DFT results

formula  system  theory  remark  result
SiH<sub>2</sub>I<sub>2</sub>* → SiHI<sub>2</sub>* + H* on the Si-terminated (10-11) surface of hexagonal MoSi<sub>2</sub>  -  harmonic transition-state theory on RPBE//rev-vdW-DF2  the saddle is mainly another motion than the bond's breaking; further bonds break past the saddle  log10 of the reaction probability per gas-surface collision at 300 °C -9.6
clean Si(001)-(2×1) surface  band of the scissor of PH2 bonded to Si (one mode per cell) at the reacting site after the step PH3(g) → PH2* + H* (at the two atoms of one dimer (bare Si and bare Ge)), cell covering 2.4 square nanometres  rev-vdW-DF2  not checked against measurements; the product may have lower forms  integrated IR absorption intensity per cell, polarised along the surface normal 1.4 km/mol
the gas-phase reaction Ir(MeCp)(cod) → Ir(MeCp) + cod  cod: 1,5-cyclooctadiene  ωB97M(2)//PBE0-D3(BJ)  not checked against measurements  bond dissociation enthalpy, ΔH_298 536.9 kJ mol⁻¹
bond scission in SiBr<sub>2</sub>I<sub>2</sub>* yielding SiBrI<sub>2</sub>* + Br* on Si-terminated TiSi(210) (axes chosen so that b < c < a)  -  harmonic transition-state theory on r2SCAN+rVV10//rev-vdW-DF2  the same calculation in rev-vdW-DF2 missed its lab check on barriers; an adsorbate has partly split; an earlier saddle may be higher; it probably has a faster way to split; the saddle is mainly another motion than the bond's breaking  log₁₀ of the forward rate constant k<sub>f</sub> (s⁻¹) at 200 °C 10.8; log₁₀ of the forward rate constant k<sub>f</sub> (s⁻¹) at 300 °C 11.1; log₁₀ of the forward rate constant k<sub>f</sub> (s⁻¹) at 400 °C 11.3
vacancy-compensated Mg-doped HfO<sub>2</sub> (monoclinic, P21/c) with 3.12% Mg on cation sites and 1.56% vacancies on O sites  in-plane cell vectors of the polar phase's (111) plane scaled by +2% biaxial strain, own orientation of lowest energy, one special quasi-random Hf<sub>31</sub>MgO<sub>63</sub> cell  HSE06 on r2SCAN+rVV10 geometries  not checked against measurements  highest occupied state relative to that of the polar Pca2_1 film (anion alignment) -0.14 eV; CBM relative to the polar Pca21 film's CBM, anion-aligned -0.04 eV
a-SiO<sub>2</sub> with a free-OH surface coverage of 1.4 groups/nm²  etch step (*O)3Si(OH) + HF(g) + H2O(g) → (*O)2SiF(OH) + *OH + H2O(g) (HF breaking the Si-O back bond, with H2O as the proton's relay), reacting Si initially has O nearest neighbors at 1.62, 1.63, 1.65 and 1.66 Å and loses its bond to the one at 1.66 Å, 1.45 nm² cell  r2SCAN+rVV10  this method missed its lab check on barriers; a lower adsorbed state, with the proton already passed, may exist; one patch of a glass that a learned potential made; one site of one small amorphous model; the surface is metastable, as it has a lower form  activation energy E<sub>a</sub> with respect to the adsorbed reactant state 0.45 eV
the aqueous cleavage of the Ge-H bond of GeH(GeH3)2-H (a cluster model of germanium) by HF with H3O⁺  3 further explicit waters, etchant at 1 mol/L, its parts already together, direct path with no adduct  r2SCAN-D4/SMD//B3LYP-D4  this method missed its lab check  G(reactant complex) − G(separated reactants) at 25 °C 29.4 kJ mol⁻¹; ΔG<sub>TS</sub> relative to the free reactants at 25 °C (Ge–F formed, Ge–H broken, 3 H transferred) 121.1 kJ mol⁻¹; Gibbs free energy of the product complex relative to the separated reactants at 25 °C 12.2 kJ mol⁻¹
gas-phase reaction IrCl(CO)3 → IrCl(CO)2 + CO  -  r2SCAN-D4//PBE0-D3(BJ)  not checked against measurements  molar reaction enthalpy at 298 K 149.9 kJ mol⁻¹
gaseous AlH(OMe)2  name: hydridodimethoxoaluminium  ωB97M-V without VV10//ωB97X-D3(BJ)  not checked against measurements  orientationally averaged static electronic polarizability 8.78 Å³
oxygen vacancy (V_O) in amorphous indium gallium zinc oxide with In:Ga:Zn = 5:1:3  avg. of 4 O sites, NN = 2 In + 1 Ga + 1 Zn  HSE06 hybrid DFT  a learned potential made the glass; not checked against measurements; the RPA puts such levels lower in energy; leaves out sites that trap nothing; some of its traps are shallow in r2SCAN, and may ionise in a larger cell  depth of the ε(+2/0) transition level below the CBM, after any downhill hop at each charge -0.57 eV
gas-phase elimination of an atomic fluorine anion from AsF<sub>2</sub>Cl⁻ to leave AsFCl  -  ωB97M-V//ωB97X-D3(BJ)  not checked against measurements  dissociation energy at 0 K 2.64 eV
α-PbO<sub>2</sub>-type TiO<sub>2</sub> with 1 Sc and 1 Ta both substituting for Ti per 8 formula units  lowest-energy configuration found, zero stress  HSE06 on r2SCAN+rVV10 geometries  the same calculation in r2SCAN+rVV10 missed its lab check; these methods wrongly put other TiO2 phases below rutile; the α-PbO2-type cell's phonons weren't tested  total energy with respect to the rutile phase -14.8 meV per formula unit